Calculated properties

Formula	Symmetry	Functional	Volume-normalised absorption cross-section of a small spherical particle in water over 400–700 nm [μm²/μm³]	Volume-normalised absorption cross-section of a small spherical particle in water over 700–1350 nm [μm²/μm³]
Mo4 Nb5 Rh1	No. 123	r²SCAN	11	2.9
Po2 S1 Sb2	No. 166	r2SCAN+rVV10	7.0	1.5
Mo4 V1 W8	No. 166	r²SCAN	10	4.4
Y3Ag2Ge4	C2/m	r²SCAN	14	5.4
Ag5 Au1 Zn2	No. 55	r²SCAN	27	0.87
A15 V₃Ni	-	r²SCAN	11	2.6
Al5 Ce1 Ni2	No. 71	r²SCAN	13	5.5
Ag1 Ge3 Te4	No. 6	r2SCAN+rVV10	8.4	3.0
Al1 C2 Ga1 Mo4	No. 187	r²SCAN	13	4.2
B10 Co1 Y2	No. 55	r²SCAN	12	7.7
Ga5 Pd1 Zr1	No. 123	r²SCAN	13	4.3
Au3 Cu12 Ga1	No. 123	r²SCAN	26	1.5
Ni1 Pt3 W1	No. 15	r²SCAN	7.7	3.0
Pd5 Pt6 Zr1	No. 71	r²SCAN	13	3.1
La1 Pt2 Si3	No. 139	r²SCAN	14	8.4
Cr3 Mn1	No. 123	r²SCAN	9.5	5.5